a free-standing (-111) film of 6 cation layers cut from monoclinic (P21/c) ZrO2 (bare, doped with 1 Ce for Zr per 44 Å² cell, dopants in the second cation layer) was studied in PBEsol on r2SCAN+rVV10 geometries (remark: the same calculation in r2SCAN+rVV10 missed its lab check), where its segregation energy from the film's middle (negative if favorable) equals -0.035 eV per Ce.